First-principles data

According to RPBE, an hcp Ru(0001) – FeB-type HfSi(010) heterointerface (lower crystal first, 12:2 ratio of surface cells, max. strain 1.7%, 1° between close-packed directions of adjacent crystals) (remark: the same calculation in r2SCAN missed its lab check; an idealized interface) has a W_adh, HfSi on Ru of 3.21 J/m². At the DFT (PBEsol) level, the bcc Mo(110) / Al4-terminated Pnma Al3Ni(011) junction (listed from the bottom up, matched at 8:1 surface cells, strained by up to 2.2%, each crystal's close-packed rows turned from the last one's by 12°) (remark: the same calculation in r2SCAN missed its lab check; an idealized interface) shows a W_adh, Al₃Ni on Mo of 3.86 J/m². At the DFT (PBEsol) level, the Cu(111)/Re₂Al(103) heterointerface (fcc Cu, C11b Re₂Al) (lower crystal first, 18:5 ratio of surface cells, max. strain 1.5%, 3° between close-packed directions of adjacent crystals) (remark: the same calculation in r2SCAN missed its lab check; an idealized interface) shows a W_adh, Re₂Al on Cu of 3.69 J/m². At the DFT (PBEsol) level, the interface between hcp Ru(0001) and fcc Rh(111) (the lowest in energy of 3 small samples, listed from the bottom up, strained by up to 0.3%, close-packed rows parallel, with about 50% of the atoms exchanged at random between the two interfacial planes) (remark: the same calculation in r2SCAN missed its lab check; the mixing is imposed, and needn't be stable) shows a work of adhesion (WoA) at the bottom Ru/top Rh interface, incl. demixing energy of 5.49 J/m². At the RPBE level, the bcc W(110) / Si-terminated fluorite CoSi2(111) junction (lower crystal first, 12:7 ratio of surface cells, max. strain 1.4%, 24° between close-packed directions of adjacent crystals) (remark: the same calculation in r2SCAN missed its lab check; an idealized interface) shows a W_adh, CoSi₂ on W of 3.30 J/m². At the DFT (r2SCAN) level, the bcc W(110) / Pd3Si-terminated Fe2P-type Pd2Si(0001) junction (lower crystal first, 21:4 ratio of surface cells, max. strain 1.9%, 14° between close-packed directions of adjacent crystals) (remark: this method missed its lab check; an idealized interface) shows a W_adh, Pd₂Si on W of 3.67 J/m². At the DFT (r2SCAN) level, the Os(hcp)/Ru(hcp) interface in the (0001)/(0001) orientation (bottom → top, ε_max = 0.6%, close-packed rows ∥) (remark: this method missed its lab check; an idealized interface) shows an Os/Ru work of adhesion, Os lower and Ru upper of 6.18 J/m². At the DFT (PBEsol) level, the interface between fcc Al(111) and CsCl-type IrAl(110) (bottom layer first, 13 lower to 7 upper surface cells, strain at most 1.1%, close-packed rows parallel) (remark: the same calculation in r2SCAN missed its lab check; an idealized interface) shows a W_adh, IrAl on Al of 2.97 J/m². At the DFT (r2SCAN) level, the fcc Cu(111) / L12 Al3Sc(111) junction (lower crystal first, 16:3 ratio of surface cells, max. strain 0.5%, 30° between close-packed directions of adjacent crystals) (remark: this method missed its lab check; an idealized interface) shows a W_adh, Al₃Sc on Cu of 2.57 J/m². According to DFT (r2SCAN), the coincidence interface of Cu(111) with Mo(110) (10:8 interface supercell, azimuthal rotation 5.3°, misfit strain of 0.3% and -1.7% taken up by Mo) (remark: this method missed its lab check; an idealized interface) has a work of adhesion per unit area of 3.59 J/m². According to DFT (PBEsol), the TiN(001)/Cu(111) (rock-salt/fcc) heterostructure (lower crystal first, 3:5 ratio of surface cells, max. strain 1.7%, 14° between close-packed directions of adjacent crystals) (remark: the same calculation in r2SCAN missed its lab check; an idealized interface) has a work of adhesion of Cu on TiN of 1.43 J/m². At the RPBE level, the coincidence interface of Ru(0001) with Ti(0001) (matched at 16:13 surface cells, rotated by 13.9°, Ti strained by 2.2% and 2.2%) (remark: the same calculation in r2SCAN missed its lab check; an idealized interface; its electronic or magnetic state is unsure) shows a work of adhesion per unit area of 4.34 J/m². At the RPBE level, the fcc Rh(111) / 4 atomic planes of bcc Ta(110) / fcc Rh(111) junction (listed from the bottom up, matched at 11:9:11 surface cells, strained by up to 0.4%, each crystal's close-packed rows turned from the last one's by 5° then 5°, the two leads aligned) (remark: the same calculation in r2SCAN missed its lab check; an idealized interface) shows an adhesion energy of the Ta/upper Rh interface of 4.79 J/m². According to RPBE, the fcc Ir(111) / Si-terminated fluorite NiSi2(111) junction (lower crystal first, 13:7 ratio of surface cells, max. strain 1.4%, 5° between close-packed directions of adjacent crystals) (remark: the same calculation in r2SCAN missed its lab check; an idealized interface) has a W_adh, NiSi₂ on Ir of 2.97 J/m². According to RPBE, the bcc Mo(110) / D022 Al3Hf(112) junction (bottom layer first, 12 lower to 3 upper surface cells, strain at most 0.8%, close-packed rows parallel) (remark: the same calculation in r2SCAN missed its lab check; an idealized interface) has a W_adh, Al₃Hf on Mo of 3.56 J/m². According to DFT (PBEsol), the hcp Ru(0001) / Al-terminated θ-CuAl2(110) junction (bottom layer first, 3 lower to 1 upper surface cells, strain at most 2.3%, close-packed rows parallel) (remark: the same calculation in r2SCAN missed its lab check; an idealized interface) has a W_adh, CuAl₂ on Ru of 3.75 J/m². At the RPBE level, the rock-salt TaC(001) / fcc Cu(111) junction (listed from the bottom up, matched at 5:9 surface cells, strained by up to 1%, each crystal's close-packed rows turned from the last one's by 16°) (remark: the same calculation in r2SCAN missed its lab check; an idealized interface) shows a work of adhesion of Cu on TaC of 1.34 J/m². According to DFT (PBEsol), the interface between fcc Ir(111) and Os₂Al₃-type Ru₂Al₃(110) (lower crystal first, 15:3 ratio of surface cells, max. strain 2.1%, 25° between close-packed directions of adjacent crystals) (remark: the same calculation in r2SCAN missed its lab check; an idealized interface) has a W_adh, Ru₂Al₃ on Ir of 4.33 J/m². At the RPBE level, 11 atomic planes of N-terminated cubic (rock-salt) TiN(111) sandwiched between two fcc Ir(111) electrodes (stacking sequence from the bottom, 16:13:16 surface-cell match, coherency strain at most 0.5%, relative azimuthal rotation of close-packed rows between neighbours 14° then 14°, untwinned leads of identical orientation) (remark: the same calculation in r2SCAN missed its lab check; an idealized interface; a lower structure may exist) shows a W_a of the upper Ir/TiN interface of 1.17 J/m². At the RPBE level, the bcc Mo(110) / Mo-terminated A15 Mo3Si(001) junction (lower crystal first, 20:6 ratio of surface cells, max. strain 2%, 10° between close-packed directions of adjacent crystals) (remark: the same calculation in r2SCAN missed its lab check; an idealized interface) shows a W_adh, Mo₃Si on Mo of 4.12 J/m². At the RPBE level, the C54 TiSi2(001) / 4 atomic planes of W2N (fcc metal with ordered N in half of its octahedral holes)(001) / C54 TiSi2(001) junction (layers given bottom to top with 7, 8 and 7 surface cells, strained no more than 2.5%, close-packed directions each rotated from the preceding crystal's by 14° then 14°, cell chosen with a < b < c) (remark: the same calculation in r2SCAN missed its lab check; an idealized interface; a layer is distorted or partly rebuilt) shows an interfacial work of adhesion, W₂N to upper TiSi₂ of 2.99 J/m². According to DFT (PBEsol), the coincidence interface of RuAl(110) with Al-terminated α-Al2O3(0001) (periodic interface cell with 8:5 surface cells, 0° between the lattices, Al₂O₃ strain 2.3% × 0.3%) (remark: the same calculation in r2SCAN missed its lab check; an idealized interface; a lower structure may exist; the conductor's atoms have changed the termination; the interface was relaxed in a higher electronic state; its electronic or magnetic state is unsure) has a work of adhesion per unit area of 2.11 J/m². According to DFT (r2SCAN), the bcc-Mo(001)/hcp-Ru(101̄0) interface (lower crystal first, 7:6 ratio of surface cells, max. strain 1.5%, 11° between close-packed directions of adjacent crystals) (remark: this method missed its lab check; an idealized interface; it has moments that may be an artifact; a lower structure may exist) has a Mo/Ru work of adhesion, Mo lower and Ru upper of 4.99 J/m². At the DFT (r2SCAN) level, the coincidence interface of Al3Sc(111) with N-terminated TiN(111) (periodic interface cell with 1:4 surface cells, 0° between the lattices, TiN strain -3.4% × -3.4%) (remark: this method missed its lab check; an idealized interface; the partner is strained, as a thick film wouldn't be; the parted face is only metastable) shows a work of adhesion per unit area of 4.72 J/m².